At the MACE-MPA-0+D3(BJ) (machine-learned potential) level, ScGaO3 (space group P3m1) shows an E_f of -2.81 eV atom⁻¹. At the DFT-PBE level, Cr2Nb3N5 (space group C2/m) ((100) in-plane biaxial strain of +2.4%) shows a V/N of 10.4 Å³ per atom. At the DFT (LDA) level, a sheet of HfZrSeS3O2 (-2% biaxial strain in its plane) shows an electron effective mass m* of 0.74 m_0. According to DFT-PBE, TiHfPb2O6 (space group I4/m) has a length of lattice vector a of 5.710 Å, a cell parameter along the c axis of 8.159 Å, a ρ of 9.199 g/cm3 and an average nearest-neighbor distance of 2.137 Å. According to PET-MAD-S 1.6 (machine-learned potential), Cu4SbAs (space group P4mm) ((001) in-plane biaxial strain of +2.25%) has a V/N of 15.4 Å³ per atom. According to PW91, AlB2-type HfB2 (space group P6/mmm) (+2.4% biaxial strain in the (0001) plane) has a density of states within about 0.2 eV of the Fermi energy of 0.113 states/eV per atom, an energy relative to the unstrained structure of 19.48 meV/atom and an average in-plane stress (tensile positive) of 12.96 GPa. At the PBE0@PBE level, AlGaSb2 (space group Cm) (-1.6% strain applied along the [001] axis) shows a calculated Eg (direct) of 1.455 eV. According to DFT-PBE, BiCe2O2 (space group I4/mmm) ((100) in-plane biaxial strain of +3%) has a total magnetic moment per atom of 0.24 μ_B/atom. According to DFT-PBE, NiPdPtFe (space group Pmmm) ((001) in-plane biaxial strain of +1%) has a density of states within about 0.2 eV of the Fermi energy of 0.879 states/eV per atom, a mean magnitude of the group velocity on the Fermi surface of 2.916 10⁵ m/s, a spin polarisation in the vicinity of the Fermi level of -58.57 %, a maximum local spin moment of 3.195 μB, an energy relative to the unstrained structure of 1.986 meV/atom and an average in-plane stress (tensile positive) of 2.370 GPa. At the PET-OMAD-S (machine-learned potential) level, LaAgO2 (space group R-3m) (remark: without LO-TO splitting) shows a highest phonon wavenumber at q = 0 (without LO–TO splitting) of 557 cm⁻¹. According to DFT-PBE, Co6TaGe6 (space group P6/mmm) (+2% strain applied along the [1-100] axis) has a ⟨ε⊥⟩ of -0.439 %. At the MACE-MPA-0 (machine-learned potential) level, Tl2Ga2SeTe3 (space group Fmm2) (+1.5% uniaxial strain along [100], other dimensions held) shows an energy relative to the unstrained structure of 1.451 meV/atom and a uniaxial stress (+ tensile, − compressive) of 0.985 GPa.